Computed values

tetragonal Mn₃CrMo₄ (P4/mmm, no. 123); MACE-MPA-0 (machine-learned potential); average volume per atom 13.4 Å^3/atom
hcp Ar; PET-MAD-S 1.6+D3(BJ) (machine-learned potential); average volume per atom 37.0 Å^3/atom
tetragonal Cd₂Pb₃S₅ (I4/mmm, no. 139), +1.5% biaxial strain in the (100) plane; DFT-PBEsol; average volume per atom 23.9 Å^3/atom
tetragonal PbGeTe₆ (P4/mmm, no. 123), +2.4% biaxial strain in the (110) plane; r2SCAN+rVV10; average volume per atom 31.9 Å^3/atom